With HSE06, we obtain for CaInVF6 [P312] (-2.25% uniaxial strain along [0001], other dimensions held) a lowest q = 0 optical phonon frequency ν_opt (minus sign if imaginary) of 54.98 cm⁻¹.
With r2SCAN, we obtain for monoclinic rubidium potassium gold arsenide (RbKAuAs) [P2₁/m, monoclinic] ((010)-plane biaxial strain: -2.25%) a lowest q = 0 optical phonon frequency ν_opt (minus sign if imaginary) of 37.88 cm⁻¹.
With PBEsol, we obtain for BaHgAsH [P4/nmm] (-1.5% biaxial strain in the (001) plane) a lowest q = 0 optical phonon frequency ν_opt (minus sign if imaginary) of 31.87 cm⁻¹.
With HSE06, we obtain for trigonal intermetallic Ni₂AuSn₂ [P3m1, trigonal] (external pressure of 3 GPa) a lowest q = 0 optical phonon frequency ν_opt (minus sign if imaginary) of 73.21 cm⁻¹.
With rVV10, we obtain for orthorhombic In1 S3 Sb1 [Cmc2₁, orthorhombic] (-1.2% uniaxial strain parallel to [010]) a lowest q = 0 optical phonon frequency ν_opt (minus sign if imaginary) of 21.02 cm⁻¹.
With PET-OMAD-S (machine-learned potential), we obtain for orthorhombic hafnium vanadium boride (HfVB₂) [Amm2, orthorhombic] a lowest q = 0 optical phonon frequency ν_opt (minus sign if imaginary) of 221.6 cm⁻¹.
Calculations on monoclinic calcium molybdenum oxide (Ca₂MoO₅) [C2, monoclinic] (external pressure of 6 GPa) with PET-OMAD-S (machine-learned potential) yield a lowest q = 0 optical phonon frequency ν_opt (minus sign if imaginary) of 152.4 cm⁻¹.
With SG4, we obtain for cubic intermetallic ScRh₂In [Fm-3m, cubic] a lowest q = 0 optical phonon frequency ν_opt (minus sign if imaginary) of 167.7 cm⁻¹.
Calculations on tetragonal intermetallic MgYScCo₂ [I-4m2, tetragonal] with HSE06 yield a lowest q = 0 optical phonon frequency ν_opt (minus sign if imaginary) of 57.23 cm⁻¹.
With PBEsol, we obtain for hexagonal magnesium platinum aluminum germanide (Mg₃PtAl₃Ge₂) [P-62m, hexagonal] a lowest q = 0 optical phonon frequency ν_opt (minus sign if imaginary) of 105.4 cm⁻¹, a phonon-limited in-plane resistivity ρ_ab at 300 K of 15.48 μΩ-cm, a phonon contribution to the c-axis resistivity at 300 K of 8.806 μΩ-cm, an e-ph coupling constant of 0.205 and an electron mean free path λ (300 K) of 19.88 nm.
With PBEsol, we obtain for tetragonal Cs2 Hg1 Se4 Si1 [I-42m, tetragonal] a lowest q = 0 optical phonon frequency ν_opt (minus sign if imaginary) of 33.06 cm⁻¹, an average electronic part of the relative permittivity of 5.571 and a direction-averaged n(0) of 2.360.
Calculations on trigonal Cd1 Pb5 Se3 Te3 [P3m1, trigonal] with PET-OMAD-S (machine-learned potential) yield a lowest q = 0 optical phonon frequency ν_opt (minus sign if imaginary) of 18.25 cm⁻¹.